{"formula": "niobium manganese silicide NbMnSi", "sg": "No. 189", "xc": "r2SCAN", "average phonon frequency of the Nb atoms [cm^-1]": 185, "average phonon frequency of the Mn atoms [cm^-1]": 223, "average phonon frequency of the Si atoms [cm^-1]": 350}
{"formula": "NaAlP₂S₆", "sg": "No. 43", "xc": "r2SCAN", "average phonon frequency of the Na atoms [cm^-1]": 142, "average phonon frequency of the Al atoms [cm^-1]": 270, "average phonon frequency of the P atoms [cm^-1]": 416, "average phonon frequency of the S atoms [cm^-1]": 249}
{"formula": "potassium metavanadate (KVO₃)", "sg": "No. 57", "xc": "r2SCAN", "average phonon frequency of the K atoms [cm^-1]": 116, "average phonon frequency of the V atoms [cm^-1]": 404, "average phonon frequency of the O atoms [cm^-1]": 416}
{"formula": "Ba3Si2B6O16", "sg": "P-1", "xc": "r2SCAN", "average phonon frequency of the Ba atoms [cm^-1]": 102, "average phonon frequency of the Si atoms [cm^-1]": 602, "average phonon frequency of the B atoms [cm^-1]": 856, "average phonon frequency of the O atoms [cm^-1]": 542}
{"formula": "yttrium scandium oxide YSc₃O₆", "sg": "No. 206", "xc": "r2SCAN", "average phonon frequency of the Y atoms [cm^-1]": 200, "average phonon frequency of the Sc atoms [cm^-1]": 285, "average phonon frequency of the O atoms [cm^-1]": 422}
{"formula": "Cu₂Ge₂AsP₃", "sg": "No. 5", "xc": "r2SCAN", "average phonon frequency of the Cu atoms [cm^-1]": 163, "average phonon frequency of the Ge atoms [cm^-1]": 179, "average phonon frequency of the As atoms [cm^-1]": 170, "average phonon frequency of the P atoms [cm^-1]": 290}
{"formula": "niobium cobalt silicide Nb₄Co₄Si₇", "sg": "No. 139", "xc": "r2SCAN", "average phonon frequency of the Nb atoms [cm^-1]": 189, "average phonon frequency of the Co atoms [cm^-1]": 239, "average phonon frequency of the Si atoms [cm^-1]": 333}
{"formula": "CaYRh2Zn", "sg": "Imm2", "xc": "r2SCAN", "average phonon frequency of the Ca atoms [cm^-1]": 182, "average phonon frequency of the Y atoms [cm^-1]": 118, "average phonon frequency of the Rh atoms [cm^-1]": 112, "average phonon frequency of the Zn atoms [cm^-1]": 149}